Compound & Symmetry & Functional & Orientationally averaged effective hole mass (harmonic average) [m_e] \\
\hline
Ge2BiSb3Te8 & Pm & r²SCAN+rVV10 & 0.454 \\